{"compound": "TmFeSb3", "space_group": "Pbcm", "method": "PBE", "unit-cell parameter a [Å]": 12.33, "unit-cell edge length b [Å]": 6.071, "c [Å]": 6.004}
{"compound": "CuBiTe₂", "space_group": "R3m", "method": "PET-MAD-S 1.6 (machine-learned potential)", "volume per atom [Å3/atom]": 33.1}
{"compound": "PbSiAs₂", "space_group": "R3m", "method": "rev-vdW-DF2", "formation energy from the elements [eV/atom]": 0.13}
{"compound": "SbInSe₂Te", "space_group": "R3m", "method": "LDA", "remark": "doubtful: the gap is so narrow that the bands may be crossed or inverted", "computed minimum direct band gap [eV]": 0.266}
{"compound": "FeTaS₄", "space_group": "P6̄m2", "system": "(0001) in-plane biaxial strain of +4.5%", "method": "SCAN", "total magnetic moment per atom [Bohr magnetons per atom]": 0.46}
{"compound": "HfS₂ (hafnium disulfide)", "system": "freestanding sheet, both in-plane lattice constants changed by +2.25%", "method": "PBE", "direction-averaged hole mass mh (harmonic mean) [m_0]": 0.269, "strain energy [meV atom⁻¹]": 10.70, "mean in-plane 2D stress (positive = tensile) [N/m]": 1.963}
{"compound": "BN", "space_group": "P63/mmc", "method": "MS2", "formation energy from the elements [eV/atom]": 0.58, "experimental value": "BN (hexagonal, P63/mmc): formation enthalpy -60.7 kcal/mol, or -1.32 eV/atom (298 K, combustion calorimetry)"}
{"compound": "akimotoite (MgSiO3)", "space_group": "R-3", "system": "+1.5% biaxial strain in the (0001) plane", "method": "r2SCAN", "perpendicular strain ε⊥ along the (0001) normal [%]": -0.637}
{"compound": "LaBiAl₂O₆", "space_group": "P4/mmm", "system": "constrained to the LaYAl₂O₆ lattice", "method": "PBE", "remark": "doubtful", "direction-averaged hole mass mh (harmonic mean) [m_0]": 1.253}
{"compound": "Co₂RuSi₆", "space_group": "P3̄m1", "method": "SevenNet-0 (machine-learned potential)", "elastic tensor component C11 [GPa]": 171.6, "elastic tensor component C12 [GPa]": 152.1, "elastic tensor component C13 [GPa]": 167.4, "elastic tensor component C33 [GPa]": 232.0, "elastic tensor component C44 [GPa]": 29.13}
{"compound": "Li₂TaNbO₆", "space_group": "R3̄", "method": "r2SCAN", "direction-averaged hole mass mh (harmonic mean) [m_0]": 1.849}
{"compound": "Ruddlesden-Popper Sr₂ZrO₄", "system": "(001) in-plane biaxial strain of +2.4%", "method": "revTPSS", "remark": "doubtful", "electron effective mass m* [m_0]": 0.55}
{"compound": "InGaSeTe", "space_group": "R3m", "system": "+2.4% biaxial strain in (0001), no Poisson relaxation", "method": "PBE+D3(BJ)", "wavenumber of the lowest-lying optical phonon at the Brillouin zone centre (negative if imaginary) [cm-1]": 39.89}
{"compound": "Sn (tin)", "space_group": "P6₃/mmc", "method": "GFN1-xTB (tight binding)", "incompressibility [GPa]": 58, "experimental value": "Sn (I41/amd): bulk modulus 52 GPa (polycrystal, annealed, commercial purity)"}
{"compound": "InGaSTe", "space_group": "Fmmm", "method": "PET-OMat-S (machine-learned potential)", "volume per atom [Å3/atom]": 28.3}
{"compound": "trigonal tellurium", "space_group": "P3₂21", "system": "+0.5% uniaxial strain parallel to [11̄00]", "method": "SevenNet-0+D3(BJ) (machine-learned potential)", "remark": "doubtful: this method may have relaxed the cell to another structure than the given one", "strain energy [meV atom⁻¹]": 0.016, "applied uniaxial stress (σ > 0 for tension) [GPa]": 0.043}